CSi3 (P3m1), B substituting for Si (site 6 of 6), 1 in 24; PBE; ΔE_sub -1.51 eV
nickel copper antimonide NiCuSb₂ (P3̄m1), neutral Sb-site vacancy, 36-atom supercell; vdW-DF-cx; average DOS within approximately ±0.4 eV of the Fermi level 0.424 states/eV per atom
Sr₃Hg₂ intermetallic (P4/mbm), (100) facet, film thickness 9.1 Å; r2SCAN+SOC; WF 2.79 eV
wurtzite AlAs (112̄0), film thickness 12.1 Å; MS2; conduction band minimum below the vacuum level 3.77 eV; vs measured: AlAs (zincblende, F-43m): electron affinity 3.5 eV (298 K)
tin selenide SnSe₂, neutral Sn-site vacancy in a sheet, with +1.5% equibiaxial in-plane strain applied to a 36-atom cell; PBEsol; conduction band minimum below the vacuum level 5.28 eV
AgInTe2 (I-42d), (110) surface, 9.0 Å film; LDA; IP 5.27 eV
L11 PtCu; PBE; average DOS within approximately ±0.2 eV of the Fermi level 0.439 states/eV per atom; ⟨vF⟩ 7.314 10⁵ m/s
CuAu-ordered InGaP2 (P-4m2); PBEsol (remark: doubtful); G_Hill 40.41 GPa; aggregate Young's modulus Y (VRH) 103.9 GPa; VRH Poisson's ratio 0.286; longitudinal acoustic velocity (polycrystalline average) 5.455 km s⁻¹; polycrystalline transverse sound velocity 2.987 km s⁻¹; elastic Debye temperature θD 350.8 K
Sn2Si3C2Ge3 (Cm), Ga substituting for Sn (4-fold site), 1 in 6; r2SCAN; average DOS within approximately ±0.4 eV of the Fermi level 0.110 states/eV per atom
ScNb intermetallic (P6̄m2); PBEsol+SOC; average DOS within approximately ±0.2 eV of the Fermi level 1.157 states/eV per atom; ⟨vF⟩ 2.876 10⁵ m/s
ordered CdS₀.₅Se₀.₅ (P4̄m2), neutral S-on-Se antisite defect, 32-atom cell, chemical potentials of the pure elements; r2SCAN+rVV10; defect formation enthalpy ΔHf -0.23 eV
ordered In₀.₅Ga₀.₅N (Cm); PBEsol; unit cell dimension a 12.37 Å; length of lattice vector b 3.344 Å; length of lattice vector c 8.011 Å; angle between the a and c axes of the conventional cell 105.1 degrees
Sn₃GeSi₂N₈ (Pm); PBE; computed bandgap energy 0.99 eV
CdZn5O6 (R3), neutral O vacancy (site 1 of 4), 24-atom cell, from the pure elements; PBEsol; defect formation enthalpy ΔHf 4.10 eV
Ga₂NP (P3m1), O atom occupying a N lattice site (site 1 of 2), substitution level 1/8; LDA (remark: doubtful: it includes the strain energy of another functional's geometry); ΔE_sub -1.79 eV
tungsten vanadium oxide WVO₄ (Cmmm), (100) facet, film thickness 6.6 Å; PBE; average DOS within approximately ±0.2 eV of the Fermi level 0.296 states/eV per atom; spin polarisation in the vicinity of the Fermi level 48.36 %; highest spin magnetic moment among all atomic sites 1.364 μB
GeSc2SeTe3 (Imm2); r2SCAN+rVV10; mean atomic volume 27.4 Å^3/atom
hafnium titanium zirconium nitride Hf₂TiZr₃N₄ (Cm); LAK; average DOS within approximately ±0.4 eV of the Fermi level 0.488 states/eV per atom
ordered Sn₀.₂Si₀.₈C (P3m1), Ga atom occupying a Si lattice site (site 3 of 4), x_Ga = 8.33%; PBEsol; computed widest DOS gap near the Fermi level EF 1.277 eV; computed energy gap between occupied and unoccupied states 0.000 eV
indium aluminum gallium arsenide In₂Al₃Ga₃As₈ (C2); PBEsol; formation energy -0.31 eV/atom
Sb₂Se₃ (Pnma), free-standing 2D crystal, 2 layers thick; PBE+D3(BJ); cleavage energy 0.56 J/m²
barium titanium niobium oxide Ba₂TiNbO₆ (P4/mmm), neutral interstitial Ti, 30-atom cell, chemical potentials of the pure elements; PET-MAD-S 1.6 (machine-learned potential); defect formation enthalpy ΔHf 4.69 eV
ordered Mg₀.₅Zn₀.₅O (110) (P4/mmm), film thickness 4.3 Å; LDA; IP 4.75 eV
niobium tungsten sulfide NbWS₄ (Pm), free-standing 2D crystal, 2 layers thick; PBEsol; average DOS within approximately ±0.2 eV of the Fermi level 0.475 states/eV per atom